Relaxed structures from a DFT study of Au on Ga's site at the Ga core of the Lomer edge dislocation in GaAs (F-43m)

They can include metastable forms and reference structures, such as a clean host or a free molecule. Learned potentials proposed many of the starting structures, and made any amorphous part.

The defect in the dipole's cell (As280AuGa279, charge +1, net moment 1 μB), relaxed in r2SCAN:
560
Lattice="19.9079 -20.1493 -2.0116 19.9108 20.1493 1.9971 0 0 16.0337" pbc="T T T"
Ga 19.926 -18.014 -0.01
As 22.023 -16.581 -0.013
As 18.059 -16.51 -0.009
Ga 20.442 -12.256 -0.011
Ga 24.444 -12.311 -0.015
Ga 16.545 -12.134 -0.006
Ga 12.632 -11.969 -0.003
As 26.519 -10.907 -0.014
As 18.536 -10.754 -0.008
As 22.463 -10.833 -0.013
As 10.617 -10.661 -0.001
As 14.637 -10.665 -0.004
Ga 8.629 -6.665 0.002
Ga 12.608 -6.659 -0.003
Ga 16.508 -6.557 -0.006
Ga 20.38 -6.481 -0.01
Ga 24.385 -6.478 -0.012
Ga 28.469 -6.391 -0.013
Ga 32.576 -6.388 -0.013
As 10.611 -5.351 0.004
As 6.725 -5.211 0
As 14.512 -5.211 -0.004
As 18.368 -5.036 -0.008
As 22.329 -5.032 -0.01
As 26.361 -4.983 -0.011
As 34.683 -4.981 -0.013
As 30.522 -4.864 -0.012
Ga 11.863 -1.208 0.012
Ga 1.499 -0.757 -0.006
Ga 5.503 -0.841 -0.015
Ga 15.698 -0.811 -0.005
Ga 19.708 -0.74 -0.007
Ga 23.739 -0.699 -0.009
Ga 37.298 -0.704 -0.015
Ga 27.824 -0.622 -0.01
Ga 33.217 -0.624 -0.013
Ga 9.419 -1.195 0.059
As 19.527 -19.409 1.997
Ga 22.256 -15.159 1.989
Ga 18.286 -15.096 1.996
As 24.366 -13.789 1.972
As 20.329 -13.68 1.992
As 16.475 -13.511 1.999
Ga 18.537 -9.359 1.996
Ga 22.465 -9.381 1.99
Ga 26.506 -9.411 1.988
Ga 10.618 -9.319 2.004
Ga 14.63 -9.32 2
As 8.606 -8.005 2.005
As 12.623 -7.999 2.002
As 16.584 -7.926 1.998
As 20.482 -7.907 1.993
As 24.472 -7.942 1.991
As 28.514 -7.89 1.991
Ga 10.633 -4.023 2.008
Ga 14.404 -3.851 2.001
Ga 6.823 -3.849 2.005
Ga 18.176 -3.623 1.996
Ga 22.143 -3.599 1.995
Ga 26.227 -3.526 1.993
Ga 34.814 -3.526 1.992
Ga 30.52 -3.369 1.992
As 8.789 -2.518 2.007
As 12.449 -2.504 2.004
As 5.089 -2.217 2.003
As 16.128 -2.205 1.998
As 20.064 -2.147 1.997
As 24.069 -2.119 1.995
As 36.971 -2.122 1.99
As 28.227 -2.026 1.994
As 32.814 -2.027 1.992
Au 8.418 2.009 1.96
Ga 13.099 1.963 2.002
Ga 4.016 2.057 1.997
Ga 17.214 2.107 1.998
Ga 21.212 2.149 1.997
Ga 25.141 2.209 1.996
Ga 35.91 2.205 1.99
Ga 28.796 2.686 1.995
Ga 32.258 2.686 1.993
As 10.754 3.12 1.999
As 6.224 3.33 1.982
As 15.05 3.48 1.999
As 19.128 3.591 1.998
As 23.084 3.643 1.997
As 26.776 3.94 1.996
As 34.278 3.941 1.993
As 30.527 4.286 1.995
Ga 8.61 7.691 1.996
Ga 12.65 7.716 1.998
Ga 16.72 7.866 1.998
Ga 20.71 7.906 1.997
Ga 24.601 8.016 1.997
Ga 28.514 8.181 1.996
As 10.621 9.226 1.998
As 14.64 9.265 1.998
As 18.694 9.339 1.998
As 22.616 9.406 1.996
As 26.507 9.482 1.997
Ga 24.636 13.598 1.995
Ga 16.754 13.676 1.998
Ga 20.76 13.672 1.997
As 18.809 15.118 1.997
As 22.77 15.111 1.995
Ga 19.933 -18.007 3.999
As 22.032 -16.575 3.996
As 18.062 -16.509 4.001
Ga 20.443 -12.257 3.996
Ga 24.449 -12.315 3.983
Ga 16.545 -12.134 4.003
Ga 12.632 -11.968 4.007
As 26.52 -10.907 3.989
As 18.536 -10.754 3.999
As 22.466 -10.836 3.987
As 10.617 -10.66 4.008
As 14.637 -10.665 4.005
Ga 8.629 -6.664 4.009
Ga 12.608 -6.659 4.009
Ga 16.509 -6.557 4.003
Ga 20.381 -6.481 3.997
Ga 24.386 -6.479 3.995
Ga 28.469 -6.391 3.995
Ga 32.576 -6.389 3.996
As 10.613 -5.353 4.008
As 6.725 -5.212 4.007
As 14.513 -5.212 4.004
As 18.369 -5.037 4
As 22.329 -5.033 3.998
As 26.362 -4.983 3.996
As 34.683 -4.982 3.996
As 30.522 -4.864 3.996
Ga 9.418 -1.196 3.969
Ga 11.859 -1.208 3.996
Ga 1.505 -0.754 4.009
Ga 5.519 -0.834 4.017
Ga 15.699 -0.812 4.003
Ga 19.709 -0.741 4.002
Ga 23.74 -0.699 4
Ga 37.3 -0.703 3.994
Ga 27.825 -0.622 3.998
Ga 33.218 -0.623 3.996
As 7.682 0.507 3.992
As 13.515 0.548 3.992
As 3.634 0.671 4.007
As 17.578 0.7 4.001
As 21.602 0.747 4.001
As 25.632 0.819 4.001
As 35.413 0.819 3.995
As 29.283 1.348 3.999
As 31.768 1.35 3.998
Ga 10.681 4.629 3.991
Ga 6.439 4.839 3.979
Ga 14.859 4.916 4.004
Ga 18.903 5.013 4.002
Ga 22.863 5.059 4.002
Ga 26.686 5.313 4
Ga 34.371 5.312 3.998
Ga 30.529 5.585 4
As 8.604 6.171 3.989
As 12.687 6.226 4.011
As 16.816 6.418 4.005
As 20.828 6.484 4.003
As 24.673 6.64 4.001
As 28.521 6.847 4.001
As 32.537 6.848 3.999
Ga 10.619 10.732 4.001
Ga 14.643 10.752 4.004
Ga 18.685 10.782 4.003
Ga 22.612 10.799 4.001
Ga 26.513 10.827 4.002
As 16.675 12.218 4.003
As 24.565 12.23 4
As 12.628 12.264 4.003
As 20.666 12.251 4.002
Ga 18.989 16.547 4.001
Ga 22.956 16.52 4.001
As 21.066 17.994 3.999
As 19.537 -19.406 6.004
Ga 18.283 -15.092 6.005
Ga 22.252 -15.15 5.999
As 24.346 -13.755 5.995
As 20.324 -13.676 6.002
As 16.471 -13.508 6.009
Ga 18.538 -9.36 6.004
Ga 22.467 -9.383 5.995
Ga 26.506 -9.412 5.996
Ga 10.618 -9.318 6.013
Ga 14.631 -9.32 6.011
As 8.606 -8.004 6.014
As 12.624 -8 6.013
As 16.586 -7.927 6.006
As 20.484 -7.909 6
As 24.472 -7.943 5.998
As 28.513 -7.89 5.999
Ga 10.62 -3.994 5.991
Ga 6.839 -3.837 6.001
Ga 14.399 -3.846 6.005
Ga 18.177 -3.625 6.004
Ga 22.143 -3.601 6.003
Ga 26.227 -3.527 6.001
Ga 34.814 -3.526 6
Ga 30.52 -3.37 6.001
As 8.782 -2.465 6.006
As 12.448 -2.49 6.002
As 5.088 -2.223 6.018
As 16.129 -2.207 6.004
As 20.064 -2.148 6.005
As 24.069 -2.12 6.004
As 36.973 -2.121 5.999
As 28.226 -2.027 6.002
As 32.815 -2.027 6
Ga 8.188 1.892 5.993
Ga 13.066 1.91 6.003
Ga 4.036 2.081 6.003
Ga 17.195 2.102 6.005
Ga 21.204 2.149 6.005
Ga 25.137 2.209 6.005
Ga 35.912 2.207 5.998
Ga 28.794 2.686 6.003
Ga 32.257 2.687 6.002
As 10.628 3.095 5.996
As 6.236 3.438 6.004
As 15.008 3.468 6.006
As 19.112 3.589 6.007
As 23.078 3.643 6.006
As 26.774 3.94 6.005
As 34.278 3.941 6.002
As 30.526 4.285 6.004
Ga 8.608 7.69 5.994
Ga 12.65 7.721 6.011
Ga 16.719 7.867 6.009
Ga 20.71 7.906 6.007
Ga 24.601 8.016 6.006
Ga 28.514 8.181 6.006
As 10.62 9.226 6.004
As 14.64 9.267 6.011
As 18.694 9.339 6.008
As 22.616 9.406 6.006
As 26.507 9.483 6.006
Ga 24.636 13.597 6.007
Ga 16.754 13.676 6.008
Ga 20.76 13.672 6.006
As 18.81 15.119 6.006
As 22.771 15.111 6.005
Ga 19.937 -18.005 8.007
As 22.034 -16.571 8.004
As 18.063 -16.509 8.008
Ga 20.439 -12.254 8.007
Ga 24.436 -12.297 8.001
Ga 16.541 -12.13 8.014
Ga 12.63 -11.966 8.016
As 26.515 -10.9 8.003
As 18.533 -10.751 8.01
As 22.457 -10.826 8.003
As 10.615 -10.657 8.019
As 14.633 -10.66 8.018
Ga 8.633 -6.657 8.014
Ga 12.601 -6.646 8.009
Ga 16.508 -6.556 8.009
Ga 20.383 -6.485 8.006
Ga 24.386 -6.481 8.005
Ga 28.468 -6.392 8.004
Ga 32.575 -6.39 8.004
As 10.606 -5.33 8.005
As 6.73 -5.202 8.011
As 14.513 -5.209 8.009
As 18.371 -5.039 8.008
As 22.33 -5.034 8.007
As 26.361 -4.984 8.005
As 34.683 -4.982 8.004
As 30.521 -4.864 8.005
Ga 9.416 -1.209 8.018
Ga 11.851 -1.222 8.014
Ga 5.535 -0.825 8.012
Ga 15.7 -0.818 8.01
Ga 1.52 -0.747 8.014
Ga 19.708 -0.742 8.009
Ga 23.739 -0.7 8.008
Ga 37.306 -0.701 8.002
Ga 27.824 -0.623 8.007
Ga 33.22 -0.623 8.004
As 7.735 0.52 8.013
As 13.504 0.535 8.01
As 3.659 0.689 8.013
As 17.573 0.699 8.009
As 21.599 0.747 8.009
As 25.631 0.819 8.009
As 35.417 0.82 8.003
As 29.282 1.347 8.007
As 31.768 1.349 8.006
Ga 10.623 4.621 8.004
Ga 6.408 4.9 8.005
Ga 14.841 4.909 8.01
Ga 18.894 5.012 8.011
Ga 22.858 5.059 8.01
Ga 26.684 5.313 8.009
Ga 34.369 5.314 8.007
Ga 30.527 5.585 8.008
As 8.586 6.197 8.007
As 12.657 6.205 8.009
As 16.803 6.412 8.011
As 20.822 6.484 8.011
As 24.671 6.641 8.01
As 28.519 6.848 8.01
As 32.534 6.849 8.009
Ga 10.616 10.732 8.009
Ga 14.643 10.752 8.014
Ga 18.685 10.782 8.012
Ga 22.611 10.798 8.011
Ga 26.514 10.827 8.012
As 16.675 12.218 8.013
As 24.565 12.228 8.01
As 12.627 12.263 8.011
As 20.666 12.251 8.01
Ga 18.99 16.548 8.011
Ga 22.953 16.517 8.013
As 21.068 17.995 8.01
As 19.536 -19.405 10.011
Ga 18.284 -15.094 10.013
Ga 22.252 -15.149 10.009
As 24.346 -13.754 10.006
As 20.325 -13.677 10.011
As 16.472 -13.511 10.016
Ga 18.534 -9.358 10.014
Ga 22.465 -9.382 10.012
Ga 26.505 -9.412 10.011
Ga 10.616 -9.312 10.022
Ga 14.622 -9.308 10.02
As 8.607 -7.993 10.023
As 12.613 -7.981 10.022
As 16.582 -7.922 10.015
As 20.481 -7.908 10.013
As 24.471 -7.943 10.011
As 28.512 -7.89 10.009
Ga 10.626 -4.014 10.023
Ga 14.404 -3.851 10.015
Ga 6.841 -3.846 10.021
Ga 18.178 -3.626 10.012
Ga 22.143 -3.601 10.011
Ga 26.227 -3.527 10.01
Ga 34.816 -3.526 10.008
Ga 30.52 -3.37 10.009
As 8.794 -2.5 10.015
As 12.451 -2.504 10.017
As 5.102 -2.216 10.015
As 16.13 -2.21 10.014
As 20.064 -2.148 10.013
As 24.069 -2.12 10.012
As 36.976 -2.12 10.006
As 28.226 -2.027 10.01
As 32.817 -2.026 10.008
Ga 8.185 1.92 10.009
Ga 13.066 1.911 10.014
Ga 4.043 2.093 10.015
Ga 17.193 2.101 10.014
Ga 21.202 2.148 10.013
Ga 25.135 2.208 10.013
Ga 35.914 2.207 10.007
Ga 28.793 2.685 10.011
Ga 32.257 2.686 10.01
As 10.622 3.099 10.014
As 6.234 3.459 10.009
As 15.005 3.469 10.015
As 19.109 3.588 10.014
As 23.076 3.642 10.014
As 26.773 3.939 10.012
As 34.278 3.94 10.01
As 30.525 4.284 10.012
Ga 8.604 7.704 10.014
Ga 12.636 7.706 10.015
Ga 16.713 7.863 10.015
Ga 20.707 7.906 10.015
Ga 24.6 8.017 10.015
Ga 28.513 8.182 10.015
As 10.618 9.229 10.015
As 14.63 9.258 10.015
As 18.69 9.336 10.015
As 22.615 9.407 10.015
As 26.507 9.484 10.017
Ga 24.641 13.603 10.01
Ga 16.755 13.677 10.016
Ga 20.759 13.67 10.015
As 18.811 15.12 10.015
As 22.77 15.109 10.015
Ga 19.933 -18.008 12.016
As 22.032 -16.574 12.012
As 18.062 -16.51 12.016
Ga 20.441 -12.255 12.015
Ga 24.445 -12.311 12.018
Ga 16.543 -12.132 12.018
Ga 12.631 -11.967 12.022
As 26.519 -10.907 12.016
As 18.535 -10.753 12.017
As 22.464 -10.833 12.018
As 10.616 -10.658 12.023
As 14.635 -10.663 12.019
Ga 8.632 -6.656 12.034
Ga 12.598 -6.643 12.035
Ga 16.506 -6.556 12.021
Ga 20.38 -6.481 12.016
Ga 24.385 -6.479 12.014
Ga 28.469 -6.391 12.014
Ga 32.576 -6.389 12.012
As 10.602 -5.323 12.043
As 6.73 -5.199 12.031
As 14.511 -5.207 12.024
As 18.367 -5.037 12.018
As 22.328 -5.033 12.016
As 26.361 -4.983 12.014
As 34.683 -4.982 12.012
As 30.521 -4.864 12.013
Ga 9.418 -1.208 12.016
Ga 11.853 -1.222 12.018
Ga 5.531 -0.827 12.016
Ga 15.7 -0.818 12.018
Ga 1.518 -0.748 12.022
Ga 19.707 -0.742 12.017
Ga 23.738 -0.7 12.016
Ga 37.305 -0.702 12.011
Ga 27.824 -0.623 12.015
Ga 33.22 -0.623 12.013
As 7.732 0.517 12
As 13.504 0.536 12.02
As 3.657 0.689 12.017
As 17.573 0.699 12.018
As 21.599 0.747 12.017
As 25.63 0.819 12.017
As 35.417 0.819 12.01
As 29.282 1.347 12.016
As 31.768 1.349 12.014
Ga 10.622 4.621 12.024
Ga 6.406 4.901 12.014
Ga 14.84 4.909 12.021
Ga 18.893 5.011 12.019
Ga 22.858 5.058 12.018
Ga 26.683 5.312 12.017
Ga 34.369 5.312 12.014
Ga 30.526 5.584 12.016
As 8.585 6.197 12.019
As 12.657 6.205 12.022
As 16.802 6.412 12.019
As 20.821 6.482 12.018
As 24.67 6.639 12.018
As 28.518 6.846 12.017
As 32.534 6.847 12.015
Ga 10.616 10.731 12.022
Ga 14.642 10.751 12.017
Ga 18.684 10.78 12.018
Ga 22.614 10.802 12.018
Ga 26.516 10.833 12.02
As 16.674 12.217 12.017
As 20.665 12.249 12.017
As 24.569 12.237 12.019
As 12.626 12.262 12.02
Ga 18.994 16.55 12.018
Ga 22.961 16.522 12.016
As 21.075 17.999 12.015
As 19.524 -19.409 14.019
Ga 22.254 -15.158 14.019
Ga 18.284 -15.095 14.02
As 24.361 -13.783 14.025
As 20.328 -13.68 14.019
As 16.473 -13.51 14.023
Ga 18.537 -9.359 14.021
Ga 22.465 -9.381 14.018
Ga 26.506 -9.411 14.018
Ga 10.617 -9.319 14.029
Ga 14.63 -9.32 14.024
As 8.606 -8.004 14.031
As 12.623 -8 14.027
As 16.584 -7.926 14.024
As 20.481 -7.907 14.02
As 24.472 -7.942 14.018
As 28.513 -7.89 14.017
Ga 6.84 -3.833 14.044
Ga 14.398 -3.846 14.029
Ga 18.175 -3.624 14.022
Ga 22.142 -3.6 14.02
Ga 26.227 -3.526 14.018
Ga 34.814 -3.526 14.016
Ga 30.52 -3.369 14.017
As 8.781 -2.453 14.032
As 12.448 -2.485 14.035
As 5.085 -2.224 14.012
As 16.126 -2.205 14.026
As 20.062 -2.147 14.022
As 24.068 -2.12 14.02
As 36.971 -2.121 14.014
As 28.226 -2.026 14.019
As 32.815 -2.027 14.016
Ga 8.184 1.895 14.021
Ga 13.064 1.911 14.027
Ga 4.036 2.082 14.026
Ga 17.194 2.101 14.023
Ga 21.204 2.148 14.022
Ga 25.136 2.208 14.021
Ga 35.912 2.206 14.015
Ga 28.794 2.685 14.02
Ga 32.257 2.686 14.019
As 10.625 3.094 14.033
As 6.234 3.442 14.012
As 15.006 3.468 14.025
As 19.111 3.588 14.023
As 23.078 3.642 14.022
As 26.773 3.939 14.021
As 34.278 3.94 14.018
As 30.526 4.284 14.02
Ga 8.606 7.69 14.034
Ga 12.649 7.719 14.02
Ga 16.719 7.866 14.021
Ga 20.71 7.906 14.021
Ga 24.601 8.017 14.021
Ga 28.514 8.181 14.021
As 10.619 9.225 14.026
As 14.639 9.266 14.02
As 18.694 9.339 14.022
As 22.617 9.407 14.02
As 26.508 9.484 14.021
Ga 24.64 13.604 14.027
Ga 16.754 13.675 14.022
Ga 20.758 13.67 14.021
As 18.809 15.118 14.02
As 22.769 15.109 14.017
Ga 10.623 -3.989 14.062
As 7.671 0.498 16.005
As 13.512 0.551 16.042
As 3.626 0.671 16.022
As 17.577 0.7 16.028
As 21.602 0.747 16.026
As 25.632 0.819 16.026
As 35.412 0.819 16.019
As 29.282 1.347 16.024
As 31.767 1.349 16.023
Ga 10.678 4.626 16.042
Ga 6.429 4.846 16.039
Ga 14.858 4.915 16.027
Ga 18.902 5.013 16.026
Ga 22.862 5.059 16.026
Ga 26.686 5.313 16.025
Ga 34.37 5.313 16.022
Ga 30.528 5.585 16.024
As 8.601 6.17 16.037
As 12.685 6.225 16.02
As 16.815 6.417 16.025
As 20.828 6.485 16.026
As 24.673 6.641 16.025
As 28.52 6.848 16.025
As 32.536 6.848 16.023
Ga 10.619 10.732 16.029
Ga 14.643 10.751 16.027
Ga 18.685 10.781 16.027
Ga 22.611 10.798 16.025
Ga 26.514 10.826 16.026
As 16.675 12.218 16.027
As 24.565 12.229 16.026
As 12.628 12.264 16.028
As 20.666 12.251 16.026
Ga 18.987 16.546 16.024
Ga 22.948 16.515 16.021
As 21.064 17.994 16.02
